Crystal & Symmetry & Theory & Lowest optical phonon at the zone centre (negative if imaginary) [cm⁻¹] \\
\hline
ordered NiGe$_{0.125}$Si$_{0.875}$ & Pm, monoclinic & MACE-MPA-0 (machine-learned potential) & 116.4 \\